Calculated properties

formula; space group; case; functional; remark; result; measured
chalcopyrite silver aluminum telluride; -; uniaxial strain ε = +1.6% along [110]; DFT (r2SCAN); -; "lowest optical phonon at the zone centre (negative if imaginary) 31.53 cm⁻¹; mean electronic relative permittivity 7.566; long-wavelength refractive index (mean over directions) 2.751"; -
Ca4Cu4SbAs3; I4mm; -; SevenNet-l3i5 (machine-learned potential); -; "transverse speed of sound in a polycrystal 2.096 km/s; elastic Debye temperature 254.5 K"; -
gamma-TiCu; P4/nmm; -2.4% biaxial strain in the (100) plane; DFT-PBEsol; without LO-TO splitting; top optical phonon 320 cm-1; -
Y-Zn-Al-In compound Y₆Zn₂Al₃In; I4mm; -; PET-OMat-S (machine-learned potential); -; bulk modulus 61 GPa; -
Ta-Co compound Ta₄Co₃; P6/mmm; -; DFT (r2SCAN); -; "resistivity from phonons at 300 K (in the basal plane) 49.84 μΩ cm; resistivity from phonons at 300 K (along c) 22.98 μΩ cm; electron-phonon coupling constant λ 0.538; electrons' mean free path at 300 K 3.470 nm"; -
ZrTi₂S₄Se₂; P3m1; in the Hf₂ZrS₄Se₂ lattice; r2SCAN+D3(BJ); without LO-TO splitting; top optical phonon 333 cm-1; -
RbKInF5; Pmmm; -; DFT-PBEsol; without LO-TO splitting; top optical phonon 540 cm-1; -
potassium indium oxide KInO₂; P6₃/mmc; -; r2SCAN+D4; -; mean electron mass 0.33 m_e; -
Ge2STe3; Cm; -0.8% biaxial strain in the (001) plane; rVV10; -; lowest optical phonon at the zone centre (negative if imaginary) 45.04 cm⁻¹; -
lithium niobate; P1̄; -; MACE-MPA-0 (machine-learned potential); -; energy of formation -2.6 eV/atom; LiNbO3 (hexagonal, R3c): formation enthalpy -1365.2 kJ/mol (298 K)
Pd; Fm-3m; +1.6% uniaxial strain along [111]; DFT-PBEsol; -; "resistivity times mean free path, ρλ (in the basal plane) 3.874 10⁻¹⁶ Ω m²; resistivity times mean free path, ρλ (along c) 4.657 10⁻¹⁶ Ω m²; energy relative to the unstrained cell 2.226 meV/atom; uniaxial stress, positive in tension 3.108 GPa"; -
Sn₂Ge₂S₃Se; Cm; (001) in-plane biaxial strain of +2%; DFT-PBEsol; -; "energy relative to the unstrained cell 4.328 meV/atom; mean in-plane stress, positive in tension 1.473 GPa"; -
Ba4SrAu2S4O4; Immm; -; MACE-MPA-0 (machine-learned potential); -; highest zone-centre vibration of the computed cell 431.6 cm⁻¹; -
La-Cu-Zn-Al compound LaCuZnAl₂; I4̄m2; -; DFT-PBEsol; without LO-TO splitting; top optical phonon 340 cm-1; -
yttrium scandium indium nitride YSc₂InN₄; I4/mmm; uniaxial strain ε = +2% along [110]; DFT (r2SCAN); -; mean transverse strain -0.424 %; -
lanthanum copper germanide LaCuGe₂; R3̄m; -; DFT (r2SCAN); -; theoretical band gap 0.0 eV; -